Computed values

HSEsol gives the (110) Pt2ScY surface [Fm-3m, #225] (7.1 Å thin film) a density of electronic states g(E) within roughly 0.2 eV on either side of the Fermi level of 0.546 states/eV per atom.
HISS gives a film with its surfaces parallel to the (100) planes of Zr2Ge (approx. thickness 10 Å, Sc instead of the outermost Zr) a density of electronic states g(E) within roughly 0.2 eV on either side of the Fermi level of 0.770 states/eV per atom.
DFT (LDA) gives the (110) BiInRh surface [F-43m, #216] (6.8 Å thin film) a density of electronic states g(E) within roughly 0.2 eV on either side of the Fermi level of 0.658 states/eV per atom.
DFT-PBEsol predicts that the (10-10) SnIn2Rh2 surface [P-3m1, #164] (11.5 Å thin film) has a density of electronic states g(E) within roughly 0.2 eV on either side of the Fermi level of 0.576 states/eV per atom.
optB88-vdW predicts that an atomically thin sheet of TaHfS2Se2 [Cm, #8] (2 ML) has a density of electronic states g(E) within roughly 0.2 eV on either side of the Fermi level of 0.387 states/eV per atom.
DFT-HSE06 gives the (101) Ir4Sc5Mg surface [P4/mmm, #123] (12.3 Å thin film) a density of electronic states g(E) within roughly 0.2 eV on either side of the Fermi level of 0.367 states/eV per atom.
DFT-r2SCAN predicts that the (10-11) Cu6Pt surface [R-3m, #166] (3.5 Å thin film) (remark: doubtful) has a density of electronic states g(E) within roughly 0.2 eV on either side of the Fermi level of 0.264 states/eV per atom.
DFT-HSE06 predicts that Au4Nb [I4/mmm, #139] has a density of electronic states g(E) within roughly 0.2 eV on either side of the Fermi level of 0.384 states/eV per atom.